First-principles data

Task: estimate the GGA-PBEsol result for a cluster of 2 Rh atoms on the clean Ti termination of TiN(111) (most stable of the structures adsorbed flat) (remark: includes a change of the slab's own moment; the slab's magnetism may be an artefact).
Answer: shortest Rh-Rh distance within the cluster 2.91 Å, shortest distance to a surface Ti atom 2.37 Å, net Bader charge on the cluster -1.98 e, net Hirshfeld spin moment on the cluster 0.0 μB and adhesion energy against the free cluster frozen in this shape (positive if bound) 12.20 eV